DFT results

Q: What does DFT-PBE give for Ag2Li (Fd-3m)?
A: The lattice constant a is 7.806 Å, the density is 6.218 g/cm³, the mean distance to the nearest neighbour is 2.919 Å, the shortest distance from Li to its first shell of neighbours is 3.236 Å and the longest distance from Li to its first shell of neighbours is 3.380 Å.

Q: What does DFT-r2SCAN give for Ge2N4Si (P2_1/m) (+0.5% (001) biaxial strain)?
A: The lattice constant a is 7.916 Å, the lattice constant b is 3.035 Å, the lattice constant c is 7.889 Å, the density is 4.632 g/cm³, the mean distance to the nearest neighbour is 1.777 Å and the shortest distance from N to its first shell of neighbours is 1.726 Å.

Task: estimate the DFT-r2SCAN result for CNZr2 (R-3m) (+2% (0001) biaxial strain).
Answer: lattice constant a 3.354 Å, lattice constant c 15.95 Å, density 6.684 g/cm³, mean distance to the nearest neighbour 2.345 Å, shortest distance from Zr to its first shell of neighbours 2.341 Å and longest distance from Zr to its first shell of neighbours 2.356 Å

Q: What does PBE+D3(BJ) give for VSnSe4 (P-3m1) (no spin)?
A: The lattice constant a is 3.603 Å, the lattice constant c is 11.80 Å, the density is 6.076 g/cm³ and the mean distance to the nearest neighbour is 2.606 Å.

Q: What does DFT-PBEsol give for CaHf2O6Sr (P4/mmm)?
A: The lattice constant a is 4.079 Å, the lattice constant c is 8.157 Å, the density is 7.104 g/cm³ and the mean distance to the nearest neighbour is 2.203 Å.

Q: What does r2SCAN+D3(BJ) give for defect chalcopyrite zinc thiogallate?
A: The lattice constant a is 5.269 Å, the lattice constant c is 10.33 Å, the density is 3.857 g/cm³, the mean distance to the nearest neighbour is 2.285 Å and the shortest distance from Ga to another atom is 2.277 Å.
Measurements on it find a = 5.274, c = 10.44 Å (defect chalcopyrite, 298 K, structure uncertain) and a density of 3.8 g/cm³ (thiogallate).

Q: What does PBE+D3(BJ) give for β-CdH2O2?
A: The lattice constant a is 3.553 Å, the lattice constant c is 4.583 Å, the density is 4.853 g/cm³, the mean distance to the nearest neighbour is 1.247 Å, the shortest distance from Cd to its first shell of neighbours is 2.331 Å and the longest distance from Cd to its first shell of neighbours is 2.331 Å.
Experiment gives CdH2O2 (P-3m1) a = 3.48, c = 4.67 Å (CdI2 type) and a density of 4.79 g/cm³ (hexagonal).

Q: What does DFT-PBE give for ScPb2NbO6 (Pmm2) (-4.5% biaxial strain in the (010) plane)?
A: The lattice constant a is 3.826 Å, the lattice constant b is 8.354 Å, the lattice constant c is 4.283 Å, the density is 7.864 g/cm³, the mean distance to the nearest neighbour is 2.031 Å and the shortest distance from Sc to its first shell of neighbours is 1.959 Å.